Nb₂CSb(112̄0) (R3̄m), 6.5 Å film; HSE12s; WF 4.06 eV
Mg5HfAu6 (C2/m), (100) surface, 7.0 Å film; DFT (r2SCAN); near-Fermi-level density of states (DOS, window half-width ≈ 0.2 eV) 0.410 states/eV per atom
HfSn₂GeO₈ (P4̄m2), O-site N (next to 1 Hf and 2 Sn), 1 in 16; DD-PBE0; calculated max. energy gap near E_F 3.346 eV; calculated energy gap between occupied and unoccupied states 3.346 eV; total magnetization of the cell 1 μB; highest spin magnetic moment among all atomic sites 0.595 μB
Mo₄Al₃ (I4/mmm), Al-site Ga (next to 8 Al and 6 Mo), 1 in 15; vdW-DF3-opt1 (remark: doubtful: it includes the strain energy of another functional's geometry); substitutional energy 0.25 eV